DFT results

- amorphous InGaZnO4 of low density (4.75 g/cm³), O atom (bonded to 1 In, 1 Ga and 1 Zn at 1.82 to 2.13 Å) (the lower in coupling of 2 such), defect-free, quenched sample 2: LAK on r2SCAN geometries (remark: such values missed their lab check; a learned potential made the glass) quadrupole coupling C_Q of ¹⁷O 4.87 MHz
- gaseous Ir(EtCp), name: (ethylcyclopentadienyl)iridium: ωB97M-V//ωB97X-D3(BJ) change in the cation's energy on relaxing from the neutral's geometry -0.29 eV, change in the anion's energy on relaxing from the neutral's geometry -0.12 eV
- single Zr atom on freestanding 1H-phase MoSe2 monolayer with two Se vacancies on opposite faces at nearest sites: rev-vdW-DF2 on r2SCAN+rVV10 geometries (remark: the same calculation in r2SCAN+rVV10 missed its lab check) binding energy (at its deepest site, against the free atom, positive if bound) 6.31 eV, energy relative to the free atom (at the transition state for passing through) -4.01 eV, energy relative to an adatom on the pristine sheet (at its deepest site) -3.73 eV, energy relative to an adatom on the pristine sheet (at the transition state for passing through) -1.43 eV
- hydrogen-terminated silicon (111) with one Si-H bond per top-layer atom, etch step (*Si)SiF3 + HF(g) + H2O(g) → *SiH + H2O(g) + SiF4(g) (HF breaking the last Si-Si back bond, with H2O as the proton's relay), 1.15 nm² cell: RPBE//r2SCAN+rVV10 (remark: r2SCAN+rVV10 missed its lab check on barriers; a lower path may exist) activation barrier (from the adsorbed state) 1.83 eV, transition-state energy (relative to the separated reactants) 1.56 eV, reverse barrier (from the adsorbed products) 2.66 eV
- bare (001)-oriented monoclinic WO3 surface, ordered monolayer of the amine C12H27N (R-NH2 → RNH2*, R = dodecyl), 1.84 molecules per nm², 1 per cell: rev-vdW-DF2 (remark: this kind of calculation missed its lab check; such tilts were far too large) tilt of the tails from the surface normal 70 degrees
- distorted cubic TaN(100) without adsorbates, surface Ta atom (bonded to 4 N, and to O of the adsorbate; level with the adsorbate-free surface's top heavy atom) beside reacted O3 (split into 3 × O (on Ta)), coverage 0.65 per nm²: r2SCAN+rVV10 (remark: the thin slab distorts; the surface is metastable, as it has a lower form; other products may be lower) shortest bond length Ta-N 2.05 Å, longest bond length Ta-N 2.33 Å, bond length Ta-O (to the adsorbate) 1.72 Å
- BuPO3H2 adsorbed on bare Ru(0001), coverage 0.63 per nm², intact: rev-vdW-DF2 (remark: the same calculation in r2SCAN+rVV10 missed its lab check) adsorption energy (negative if bound) -1.51 eV
- SiC (carborundum) [P6_3mc], 4H polytype, in compression along [10-10], other stresses relaxed: DFT-r2SCAN distance between the Si-C neighbours that the load stretches most (at 10% compressive strain) 1.859 Å, distance between the Si-C neighbours that the load stretches most (at 12% compressive strain) 1.859 Å, distance between the Si-C neighbours that the load stretches most (at 14% compressive strain) 1.860 Å, distance between the Si-C neighbours that the load stretches most (at 16% compressive strain) 1.866 Å, distance between the Si-C neighbours that the load stretches most (at 16.6% compressive strain) 1.868 Å, distance between the Si-C neighbours that the load stretches most (at 17.3% compressive strain) 1.871 Å
- polar orthorhombic (Pca21) HfO2 with Te on 6.25% of the cation sites, stress-free, one quasi-random Hf30Te2O64 cell, uniform polarization reversal through the tetragonal structure: DFT-r2SCAN (remark: not checked against measurements; the tetragonal structure is distorted) switching barrier 98.3 meV per formula unit, energy of the reversed state relative to the start, with the dopants left in place 3.0 meV per formula unit, spontaneous polarization (half the charge switched along c) 47.9 μC/cm²
- clean Ge(100)-p(2×2) with buckled dimers, reaction Ge2H6 → GeH2(GeH3)* + H*, 1.28 nm² cell, gas at 10 Pa: transition-state theory on rev-vdW-DF2//r2SCAN+rVV10 (remark: this method missed its lab check on sticking probabilities; a lower path may exist; the product can fall back, so it assumes a further step that takes 1 s; with estimated vibrations) log10 of the net rate per site in s⁻¹, ignoring competing reactions (150 °C) 1.6, log10 of the net rate per site in s⁻¹, ignoring competing reactions (250 °C) 1.0, log10 of the net rate per site in s⁻¹, ignoring competing reactions (350 °C) -0.9, log10 of the net rate per site in s⁻¹, ignoring competing reactions (450 °C) -2.3
- an O vacancy in amorphous In-Ga-Zn oxide (In:Ga:Zn = 5:1:3), Fermi level at the conduction band minimum, against ½O2: DFT-r2SCAN (remark: a learned potential made the glass; not checked against measurements) standard deviation over sites of the formation energy (charge +2) 0.54 eV
- Co(CH3C(O)CHC(CH2)O) on the Co(0001) surface: optB88-vdW//rev-vdW-DF2 (remark: the same calculation in rev-vdW-DF2 missed its lab check) formation energy (against Co(s), CH4(g), H2O(g) and H2(g)) 5.05 eV
- hydroxylated wurtzite ZnO(0001), with 5.6 bridging OH per nm², band of the O-H stretch of OH bonded to three Zn (one mode per cell) at the reacting site after the step O-H* + SiMe3(NMe2) → O-SiMe3* + HNMe2, 1.1 nm² cell: rev-vdW-DF2 (remark: the slab has an unscreened polarization field; the product may have lower forms) mean length of the stretching bonds 0.972 Å
- wurtzite gallium mononitride, Ir_i defect, net spin 1 μB at charge +2 and 0 μB at charge +1: DFT-HSE06 (remark: one charge is never the lowest (negative U); such energies were too low in their lab check) vertical emission energy if radiative (electron capture at charge +2) 1.64 eV, vertical photoionization energy (electron release from charge +1) 2.84 eV, vertical emission energy if radiative (hole capture at charge +1) 0.38 eV, vertical photoionization energy (hole release from charge +2) 1.58 eV
- Ga dangling bond back-bonded to three N atoms near the Al2SiO5/GaN(0001) interface, 0.9 Å into the GaN from interface 1, the Ga face, (0001), of GaN against Al2SiO5, total charge 0, reaction: Ga• + HF → Ga-F + H: DFT-r2SCAN (remark: one path at one site in one model; not checked against measurements) energy of the transition state relative to the neutral dangling bond alone and HF in the gas 1.16 eV, energy of the final state relative to the neutral dangling bond alone and HF in the gas 0.49 eV, reaction energy from separated reactants to separated products 0.45 eV
- aqueous cleavage of the In-N bond of [In(OH)3-NH2]⁻ (a cluster model of InN in an alkali) by water, 3 further explicit waters, in pure water, hydrolysis: PBE0-D3(BJ)/SMD//B3LYP-D4 (remark: this method missed its lab check; includes the metal's uptake of water; the metal may hold too few waters) Gibbs energy of the reactant complex relative to the separated reactants (25 °C) -57.4 kJ/mol, Gibbs energy of the transition state relative to the separated reactants (In-N breaks, 25 °C) -31.7 kJ/mol, Gibbs energy of the product complex relative to the separated reactants (25 °C) -39.9 kJ/mol
- Nb (columbium) [Im-3m], isolated [110] nanowire with a diameter of 1.09 nm, made, 24 atoms per repeat, 300 K, current along the wire: PBEsol on rescaled r2SCAN geometries (remark: not checked against measurements; functionals differ widely on its moments; the k-mesh may miscount a channel) ballistic conductance 10.9 G₀, ballistic conductance per cross-sectional area 0.925 ×10¹⁵ S/m², ratio to the bulk's ballistic conductance per area 0.483, ratio to the bulk's conductivity (at the same constant relaxation time) 0.320
- the reaction CH3NH* → CH3N* + H* on N/Ti-terminated TiN(100): harmonic transition-state theory on RPBE//rev-vdW-DF2 log10 of the forward rate constant in s⁻¹ (200 °C) -1.0, log10 of the forward rate constant in s⁻¹ (300 °C) 1.4, log10 of the forward rate constant in s⁻¹ (400 °C) 3.2, log10 of the backward rate constant in s⁻¹ (300 °C, per site at unit coverages) 6.9
- the gas-phase reaction SbH2(OSiMe3) → SbH2 + OSiMe3: a collision-limit estimate on PBE0-D3(BJ) (remark: not checked against measurements) log10 of an upper bound on the high-pressure rate constant in s⁻¹ (200 °C) -17.1, log10 of an upper bound on the high-pressure rate constant in s⁻¹ (300 °C) -10.9, log10 of an upper bound on the high-pressure rate constant in s⁻¹ (400 °C) -6.5
- RhCl(PF3)2 on H/Rh(111) at an H precoverage of 12.7 atoms/nm², 1.57 nm² cell: RPBE//rev-vdW-DF2 (remark: the same calculation in rev-vdW-DF2 missed its lab check on clean surfaces) adsorption energy (negative if bound) -1.17 eV
- substitutional defect Fe_S in an unsupported 2H-WS2 sheet one monolayer thick: dielectric-dependent range-separated hybrid r2SCAN (remark: such values missed their lab check) transition level above valence band (+1/0) 1.17 eV, transition level below conduction band (+1/0) 1.75 eV, transition level relative to the vacuum level (+1/0) -5.26 eV, transition level above valence band (0/-1) 2.33 eV, transition level below conduction band (0/-1) 0.60 eV, transition level relative to the vacuum level (0/-1) -4.10 eV
- Ta on Mg(0001) in pseudomorphic registry: r2SCAN+rVV10 lower principal misfit strain (positive if stretched) (against its own bcc (110)) -3.6 %, higher principal misfit strain (positive if stretched) (against its own bcc (110)) 18.1 %, biaxial misfit strain (positive if stretched) (against fcc (111) at the same volume per atom) 8.2 %
- pseudomorphic Pd film on monolayer WSe2, 1 monolayer: r2SCAN+rVV10 work function 4.75 eV, shortest distance from the first layer to substrate Se 2.56 Å, Bader charge per atom of the first layer 0.01 e, magnitude of the top layer's Hirshfeld spin moment per atom 0.00 μB, top layer's d-band centre relative to the Fermi level -1.81 eV
- reaction W(Cp)* + O* → W* + cyclo[CH(O)CHCHCHCH]* on W(110): rev-vdW-DF2 (remark: the saddle is only one stage's, and another may be higher; the barrier may be too low, as DFT didn't follow the whole path; DFT didn't follow the whole path) W-C distance in the transition state (breaking bond) 3.37 Å, C-O distance in the transition state (forming bond) 1.49 Å, magnitude of the transition state's imaginary frequency (rigid slab) 117 cm-1, net Bader charge on the adsorbate in the transition state -1.85 e, zero-point correction to the forward barrier -0.07 eV
- MgCu2-type SrAl2, r2SCAN structure: r2SCAN with spin–orbit coupling mean Fermi velocity 7.75 ×10⁵ m/s
- gaseous BF3(NCMe), name: (acetonitrile)trifluoroboron: ωB97X-D3(BJ) B-F distance (center to ligand) 1.354 Å, B-N distance 1.831 Å, F-B-F angle 116 degrees, F-B-N angle 101 degrees
- reaction MoO2Br2* + H* → MoO2Br* + HBr* on Si-terminated Mo3Si(110): r2SCAN+rVV10//rev-vdW-DF2 (remark: the same calculation in rev-vdW-DF2 missed its lab check; only an estimate, as no saddle converged) activation barrier from the separately adsorbed reactants 1.72 eV
- m-hafnium(IV) oxide, P_O defect, on the O site with 4 Hf neighbours at a mean 2.20 Å, net spin 0 μB at charge +3 and 1 μB at charge +2, in a metastable form at charge +2: DD-r2SCAN (remark: it has rearranged away from the named sites; one charge is never the lowest (negative U); such values missed their lab check) relaxation energy (charge +3, from the geometry of charge +2) 1.23 eV, Huang Rhys factor (charge +3, from the geometry of charge +2) 41, effective phonon energy (charge +3, along the +3/+2 configuration coordinate) 25 meV, relaxation energy (charge +2, from the geometry of charge +3) 1.09 eV, Huang Rhys factor (charge +2, from the geometry of charge +3) 34, effective phonon energy (charge +2, along the +3/+2 configuration coordinate) 26 meV
- reaction Rh(acac)* → Rh(CH3C(O)CHC(CH2)O)* + H* on Si-terminated MnP-type RhSi(011) (axes b < a < c), acac: acetylacetonate: harmonic transition-state theory on rev-vdW-DF2 (remark: this method missed its lab check on barriers; the barrier may be too low, as DFT didn't follow the whole path) log10 of the forward rate constant in s⁻¹ (200 °C) 7.4, log10 of the forward rate constant in s⁻¹ (300 °C) 8.5, log10 of the forward rate constant in s⁻¹ (400 °C) 9.2, log10 of the backward rate constant in s⁻¹ (300 °C, per site at unit coverages) 13.1
- zinc-blende gallium monoarsenide [F-43m], Ag_i defect: DFT-HSE06 (remark: a lower state may be missing; this method missed its lab check) highest stable charge 1 e, lowest stable charge 0.00 e
- anatase TiO2(101) fluorinated to 10.3 F per nm², reaction Ti* + 4 F* + 3 SiCl4(g) → Ti vacancy + TiFCl3(g) + 3 SiFCl3(g) at a top Ti atom (originally bonded to 4 O and 2 F), 1.16 nm² cell: HSE06-D3(BJ)//r2SCAN+rVV10 (remark: r2SCAN+rVV10 missed its lab check on which materials etch) overall reaction energy per atom removed 2.84 eV
- amorphous oxide with a metal composition of In:Ga:Zn = 5:1:6, O atom (bonded to 2 In and 3 Zn; 3.44 Å from the defect) at interstitial H (charge -1; as H on metal; nearest metals In at 1.9 Å, Zn at 1.9 Å, Zn at 3.0 Å, In at 3.1 Å and In at 3.3 Å): DFT-r2SCAN (remark: not checked against measurements; a learned potential made the glass; usually not the lowest form at this charge; without the cell's charged background, about 0.2 eV higher per unit of positive charge; with the core hole its sign may differ) initial-state O 1s binding-energy shift (relative to its element's mean in the defect-free film) -0.17 eV, initial-state O 1s binding-energy shift (relative to the same atom without the defect) -0.04 eV